Simulation summary

RbFeS2 (space group C2/c), at 600 K | r2SCAN+rVV10 | frequency at 50% cumulative lattice thermal conductivity for 100 nm grains 62 cm⁻¹ | frequency at 90% cumulative lattice thermal conductivity for 100 nm grains 216 cm⁻¹
RuAsP (space group P2/m), at 300 K | r2SCAN | frequency at 50% cumulative lattice thermal conductivity for 100 nm grains 139 cm⁻¹ | frequency at 90% cumulative lattice thermal conductivity for 100 nm grains 252 cm⁻¹
Ca3Rh(CN)3 (space group P63/m), at 300 K | r2SCAN | frequency at 50% cumulative lattice thermal conductivity for 100 nm grains 57 cm⁻¹ | frequency at 90% cumulative lattice thermal conductivity for 100 nm grains 179 cm⁻¹
MgSnTeO6 (space group P-31c), at 600 K | r2SCAN | frequency at 50% cumulative lattice thermal conductivity for 100 nm grains 114 cm⁻¹ | frequency at 90% cumulative lattice thermal conductivity for 100 nm grains 267 cm⁻¹
NaSr2IO6 (space group P21/c), at 300 K | r2SCAN | frequency at 50% cumulative lattice thermal conductivity for 100 nm grains 55 cm⁻¹ | frequency at 90% cumulative lattice thermal conductivity for 100 nm grains 161 cm⁻¹
ZnGeAsP (space group Cc), at 300 K | r2SCAN | frequency at 50% cumulative lattice thermal conductivity for 100 nm grains 72 cm⁻¹ | frequency at 90% cumulative lattice thermal conductivity for 100 nm grains 154 cm⁻¹
Y2WO6 (space group P42/mnm), at 300 K | r2SCAN | frequency at 50% cumulative lattice thermal conductivity for 100 nm grains 80 cm⁻¹ | frequency at 90% cumulative lattice thermal conductivity for 100 nm grains 217 cm⁻¹
CuZnGaSe3 (space group Cm), at 600 K | r2SCAN | frequency at 50% cumulative lattice thermal conductivity for 100 nm grains 47 cm⁻¹ | frequency at 90% cumulative lattice thermal conductivity for 100 nm grains 101 cm⁻¹
PON (space group I212121), at 300 K | r2SCAN | frequency at 50% cumulative lattice thermal conductivity for 100 nm grains 167 cm⁻¹ | frequency at 90% cumulative lattice thermal conductivity for 100 nm grains 358 cm⁻¹
Ag3TaSe4 (space group P-43m), at 300 K | r2SCAN+rVV10 | frequency at 50% cumulative lattice thermal conductivity for 100 nm grains 26 cm⁻¹ | frequency at 90% cumulative lattice thermal conductivity for 100 nm grains 51 cm⁻¹
AgP2 (space group P21/c), at 300 K | r2SCAN | frequency at 50% cumulative lattice thermal conductivity for 100 nm grains 43 cm⁻¹ | frequency at 90% cumulative lattice thermal conductivity for 100 nm grains 254 cm⁻¹
Lu4Zr3O12 (space group P-1), at 300 K | r2SCAN | frequency at 50% cumulative lattice thermal conductivity for 100 nm grains 68 cm⁻¹ | frequency at 90% cumulative lattice thermal conductivity for 100 nm grains 243 cm⁻¹
Ga3O3(AsO4) (space group R3m), at 300 K | r2SCAN | frequency at 50% cumulative lattice thermal conductivity for 100 nm grains 81 cm⁻¹ | frequency at 90% cumulative lattice thermal conductivity for 100 nm grains 216 cm⁻¹
Dy2Sn2O7 (space group Fd-3m), at 300 K | r2SCAN | frequency at 50% cumulative lattice thermal conductivity for 100 nm grains 64 cm⁻¹ | frequency at 90% cumulative lattice thermal conductivity for 100 nm grains 266 cm⁻¹
Ba5CrN5 (space group C2/m), at 600 K | r2SCAN+rVV10 | frequency at 50% cumulative lattice thermal conductivity for 100 nm grains 34 cm⁻¹ | frequency at 90% cumulative lattice thermal conductivity for 100 nm grains 107 cm⁻¹
Bi(SeO3)Cl (space group P212121), at 300 K | r2SCAN | frequency at 50% cumulative lattice thermal conductivity for 100 nm grains 32 cm⁻¹ | frequency at 90% cumulative lattice thermal conductivity for 100 nm grains 139 cm⁻¹